First-principles data

At the LAK on r2SCAN geometries level, an O atom (neighbours Ga at 1.84 Å (which has 4 O), In at 2.11 Å (4 O), In at 2.18 Å (5 O); 3.23 Å from the defect) at an O vacancy (charge +1; the missing O was bonded to 4 In; nearest metals In at 1.9 Å, In at 2.3 Å, In at 2.5 Å, In at 2.7 Å and In at 3.6 Å) in amorphous InGaZnO_x (In/Ga/Zn molar ratio 2/1/1) (remark: a learned potential made the glass; this form is never the stable one in HSE06) shows a s-channel spin population in the atom's projector augmented-wave sphere of 0.006 electrons and a p-electron spin moment of the atom within its PAW sphere of 0.051 electrons.
According to LAK on r2SCAN geometries, an In atom (neighbours O at 2.04, 2.11, 2.15, 2.18 and 2.22 Å; nearest metal Ga at 2.94 Å; 4.61 Å from the defect) at an O vacancy (charge +1; the missing O was bonded to 1 In and 2 Ga; nearest metals Ga at 1.7 Å, In at 2.2 Å, Ga at 2.7 Å, In at 3.4 Å and Ga at 3.4 Å) in amorphous In-Ga-Zn oxide (In:Ga:Zn = 1:4:1) (remark: a learned potential made the glass; this form is never the stable one in HSE06) has a s-channel spin population in the atom's projector augmented-wave sphere of 0.007 electrons, a p-electron spin moment of the atom within its PAW sphere of 0.005 electrons and a d-orbital spin population in the atom's PAW sphere of 0.002 electrons.
At the HSE06 on r2SCAN geometries level, an O atom (neighbours Zn at 1.91 Å (which has 3 O), Zn at 1.99 Å (4 O), Zn at 2.14 Å (5 O), In at 2.24 Å (4 O); 3.3 Å from the defect) at an O vacancy holding one H (charge 0; as H on metal; the missing O was bonded to 1 In and 2 Zn; nearest metals Zn at 1.8 Å, Zn at 2.0 Å, In at 2.1 Å, In at 3.2 Å and Zn at 3.3 Å) in a-InZnO (In:Zn = 1:2) (remark: a learned potential made the glass; it may ionize in a larger cell; this form is never the stable one in HSE06) shows a s-channel spin population in the atom's projector augmented-wave sphere of 0.012 electrons and a p-electron spin moment of the atom within its PAW sphere of 0.039 electrons.
According to HSE06 on r2SCAN geometries, an In atom (neighbours O at 2.07, 2.10, 2.14 and 2.14 Å; nearest metal Zn at 3.01 Å; 2.26 Å from the defect) at an O vacancy (charge +1; the missing O was bonded to 3 In and 1 Zn; nearest metals Zn at 1.8 Å, In at 2.3 Å, In at 2.5 Å, In at 2.8 Å and In at 2.9 Å) in amorphous InGaZnO_x (In/Ga/Zn molar ratio 5/1/6) (remark: a learned potential made the glass; it may ionize in a larger cell; this form is never the stable one in HSE06) has a s-channel spin population in the atom's projector augmented-wave sphere of 0.048 electrons, a p-electron spin moment of the atom within its PAW sphere of 0.036 electrons and a d-orbital spin population in the atom's PAW sphere of 0.013 electrons.
At the HSE06 on r2SCAN geometries level, a Zn atom (neighbours O at 1.87, 1.88 and 1.91 Å; nearest metal Zn at 2.89 Å; 2.07 Å from the defect) at an O vacancy (charge +1; the missing O was bonded to 1 Ga and 2 Zn; nearest metals Ga at 1.9 Å, Zn at 2.1 Å, Zn at 2.5 Å, Zn at 3.2 Å and Ga at 3.3 Å) in amorphous InGaZnO_x (In/Ga/Zn molar ratio 1/1/2) (remark: a learned potential made the glass; this form is never the stable one in HSE06) shows a s-channel spin population in the atom's projector augmented-wave sphere of 0.006 electrons, a p-electron spin moment of the atom within its PAW sphere of 0.015 electrons and a d-orbital spin population in the atom's PAW sphere of 0.008 electrons.
According to HSE06 on r2SCAN geometries, an O atom (neighbours Zn at 2.09 Å (which has 4 O), In at 2.28 Å (6 O), In at 2.30 Å (6 O), In at 2.40 Å (5 O), In at 2.46 Å (5 O); H at 2.10 Å; 2.1 Å from the defect) with the most spin in its sphere at interstitial H (charge 0; as H on metal; nearest metals Zn at 1.8 Å, In at 2.2 Å, In at 3.0 Å, Zn at 3.1 Å and Zn at 3.3 Å) in a-InGaZnO4 (low density, 5.53 g/cc) (remark: a learned potential made the glass; the structure isn't a minimum in HSE06; this form is never the stable one in HSE06) has a s-channel spin population in the atom's projector augmented-wave sphere of 0.011 electrons and a p-electron spin moment of the atom within its PAW sphere of 0.270 electrons.
According to r2SCAN, an H atom (neighbours Ga at 1.71 Å (which has 4 O), Ga at 1.84 Å (3 O); nearest O at 2.47 and 2.60 Å) at an O vacancy holding one H (charge 0; as H on metal; the missing O was bonded to 3 Ga; nearest metals Ga at 1.7 Å, Ga at 1.9 Å, Ga at 2.1 Å, Ga at 3.4 Å and Ga at 3.5 Å) in a-GaZnO (Ga:Zn = 5:1) (remark: a learned potential made the glass; it may ionize in a larger cell; this form is never the stable one in HSE06) has a s-channel spin population in the atom's projector augmented-wave sphere of 0.039 electrons.
At the r2SCAN level, a Ga atom (neighbours O at 1.86, 1.87, 1.96 and 2.23 Å; nearest metal Zn at 2.87 Å; 1.9 Å from the defect) with the most spin in its sphere at an O vacancy (charge +1; the missing O was bonded to 2 Ga and 1 Zn; nearest metals Zn at 1.8 Å, Ga at 1.9 Å, Ga at 2.3 Å, Zn at 2.8 Å and Ga at 3.4 Å) in a-GaZnO (Ga:Zn = 1:2) (remark: a learned potential made the glass; it may ionize in a larger cell; this form is never the stable one in HSE06) shows a s-channel spin population in the atom's projector augmented-wave sphere of 0.073 electrons, a p-electron spin moment of the atom within its PAW sphere of 0.070 electrons and a d-orbital spin population in the atom's PAW sphere of 0.015 electrons.